First-principles data

the polar Pca2₁ phase of Hf$_{0.5}$Zr$_{0.5}$O$_{2}$ with 3.12 cat.% Ca and compensating vacancies on 1.56% of O sites ((111) film at +1% biaxial strain, one quasi-random Zr16Hf15CaO63 cell, lowest unconstrained path found for polarization reversal in 32 formula units) was studied in r²SCAN+rVV10, where its volume per cation at the transition state equals 33.77 Å³ and its calculated E$_{g}$ (at the transition state) equals 4.48 eV.